First-principles data

RPBE predicts that a sheet of Al4Ga2Se3S3 (remark: doubtful) has a hole mass (harmonic mean over directions) of 2.901 m_e.

PBE+D3(BJ) predicts that MoNbS4 (Pmma) has a volume of 18 Å³ per atom.

DFT-PBEsol gives Al2Ga3BN6 (P3m1) a formation energy of -0.9 eV per atom.

PET-OMAD-S (machine-learned potential) gives AsP3Ta4 (C2) a volume of 16 Å³ per atom.

MACE-MPA-0 (machine-learned potential) gives ScAlO3 (scandium aluminate) (R3c) (remark: without LO-TO splitting) a highest zone-center phonon frequency of 694 cm⁻¹.

PET-MAD-S 1.6 (machine-learned potential) gives a (11-20)-oriented surface of AlN2Sc (R-3m) (6.1 Å thick layer) a surface energy of 2.7 J/m².

PET-OMat-S+D3(BJ) (machine-learned potential) gives a (010)-oriented surface of AlGaN2 (Cm) (7.9 Å thick layer) a surface energy of 2.4 J/m².

DFT (LDA) predicts that the (001) surface of B20 CoSi (P213) (8.8 Å film) has a surface energy of 2.4 J/m².